r2SCAN+rVV10 run on initially bare Au(100), after adsorbing 11.9 I per nm², reaction HI(g) → I(surface) + 1/2 H2(g), 1.34 nm² cell (remark: this method missed its lab check; a lower structure may exist; a rebuilt layer, which a real surface needn't reach) finished: mean energy change of the reaction on going from zero to this coverage = -0.82 eV
r2SCAN+rVV10 run on initially clean GaN(101̄0) after adsorption of 8.1 Cl atoms per nm², reaction 1/2 Cl2(g) → Cl(surface), 0.99 nm² cell (remark: not checked against measurements; a rebuilt layer, which a real surface needn't reach) finished: mean energy change of the reaction on going from zero to this coverage = -1.68 eV, mean reaction energy between 6.1 nm⁻² and this coverage = -1.82 eV
HSE06//r2SCAN+rVV10 run on initially bare Si₀.₅Ge₀.₅(100)-p(2×2) with buckled dimers after adsorption of 13.1 O per nm², reaction H2O(g) → O(surface) + H2(g), 1.23 nm² cell (remark: r2SCAN+rVV10 missed its lab check on metals; a rebuilt layer, which a real surface needn't reach; one random arrangement of the alloy) finished: mean energy change of the reaction on going from zero to this coverage = -1.40 eV
rev-vdW-DF2//r2SCAN+rVV10 run on originally adsorbate-free diamond(100) with rows of non-buckled dimers in 2×1 order, with 4.0 Cl nm⁻² added by adsorption, reaction HCl(g) → Cl(surface) + 1/2 H2(g), 1.01 nm² cell (remark: r2SCAN+rVV10 missed its lab check on metals; r2SCAN+rVV10's magnetism here may be an artefact) finished: mean energy change of the reaction on going from zero to this coverage = -1.27 eV
rev-vdW-DF2//r2SCAN+rVV10 run on initially bare cubic TaN(100), after replacing 2.6 N per nm² by 3 Cl each, reaction N(surface) + 3/2 Cl2(g) → 3 Cl(surface) + 1/2 N2(g), 0.77 nm² cell (remark: not checked against measurements; r2SCAN+rVV10's magnetism here may be an artefact; the starting surface has a lower form) finished: mean energy change of the reaction on going from zero to this coverage = -5.83 eV
RPBE//r2SCAN+rVV10 run on initially unmodified, bare monoclinic WO₃(001) in which 0.9 O per square nanometre have each given way to 2 F, reaction O(surface) + F2(g) → 2 F(surface) + 1/2 O2(g), 1.08 nm² cell (remark: not checked against measurements) finished: mean energy change of the reaction on going from zero to this coverage = -3.43 eV
HSE06//r2SCAN+rVV10 run on reconstructed fluorinated rutile TiO₂(110) with terminal and bridging F, after replacing 5.2 O per nm² by 2 F each, reaction O(surface) + 2 HF(g) → 2 F(surface) + H2O(g), 1.15 nm² cell (remark: not checked against measurements; a rebuilt layer, which a real surface needn't reach; sensitive to the slab's thickness) finished: mean reaction energy between 3.5 nm⁻² and this coverage = -0.79 eV
rev-vdW-DF2//r2SCAN+rVV10 run on bixbyite-type Y₂O₃(111) with 4.6 HBr per nm² adsorbed on the clean surface, reaction HBr(g) → HBr(surface, split or whole), 1.94 nm² cell (remark: not checked against measurements; a rebuilt layer, which a real surface needn't reach) finished: mean energy change of the reaction on going from zero to this coverage = -2.36 eV, mean reaction energy between 3.1 nm⁻² and this coverage = -1.80 eV